Formula  System  Theory  Remark  Axial ⁶³Cu hyperfine coupling b (A∥ = a + 2b) [MHz]
baddeleyite-type hafnium dioxide  Cu_i-N_O, charge +1, spin 1/2, on the O site with 3 Hf at a mean 2.08 Å, about C1 symmetry, nucleus: Cu with 1 N at 1.90 Å, 3 O at 1.94 to 1.95 Å and 2 Hf at 2.52 to 2.54 Å, part of the defect and with the most spin  HSE06  transition-metal guests' couplings missed their lab check; the orbital term is left out, and may be large  -233